Computed values

TiTaGe (space group I4/mmm, No. 139), niobium atom occupying a tantalum lattice site (Nb_Ta), 1/10 substitution by AM05 (remark: doubtful: it includes the strain energy of another functional's geometry) → ΔE_sub -0.2 eV
Pt5CuP (space group P4/mmm, No. 123), neutral antisite copper on the platinum sublattice (Cu_Pt) (11-fold site), cell size N_atoms = 28 by r²SCAN+SOC → electronic density of states near the Fermi level (within about 0.4 eV) 0.659 states/eV per atom
Mn2Co4AlSi (space group C2/m, No. 12) by PBEsol → volume 11 Å³ per atom
Ca2LaTaN4 (space group Pmn21, No. 31), neutral lanthanum vacancy (V_La), cell size N_atoms = 32 by ωB97X (remark: doubtful) → calculated largest energy gap near the Fermi level 5.623 eV
PtN2 (space group Pa-3), W substituting for Pt, 1 in 8 by r²SCAN+rVV10 → net spin magnetization integrated over the cell 2.058 μB, largest single-site spin moment (m_max) 1.528 μB
VMoRu(100) surface (space group P4/nmm, No. 129), 4.5 Å thin film by PBEsol → net spin moment 0.2 Bohr magnetons per atom
Ba3ScZr2O9 (space group P-3m1, No. 164), neutral antisite barium on the zirconium sublattice (Ba_Zr), 30-atom cell, μ_i = μ_i(pure element) by PBEsol → defect formation enthalpy ΔH_f 6.9 eV
MnZnSnSe4 (space group Imma, No. 74), neutral antisite tin on the selenium sublattice (Sn_Se) (next to 2 Mn, 1 Sn and 1 Zn), 28-atom cell, μ_i = μ_i(pure element) by PET-OMat-S (machine-learned potential) → defect formation enthalpy ΔH_f 1.3 eV
ordered PtS0.5SeTe0.5 (space group P21, No. 4) by r²SCAN+rVV10 → calculated bandgap 1.2 eV
delafossite ScAgO2(11-20) surface, 8.0 Å thin film by PBEsol → electron affinity 2.5 eV
Y6PAs5 (space group C2/m, No. 12), strontium atom occupying an yttrium lattice site (Sr_Y) (site 1 of 2), 1/18 substitution by PBEsol → ΔE_sub 1.7 eV
AuAl7 (space group Fm-3m, No. 225), germanium atom occupying an aluminum lattice site (Ge_Al) (next to 12 Al), 1/56 substitution by SevenNet-0 (machine-learned potential) → ΔE_sub 0.2 eV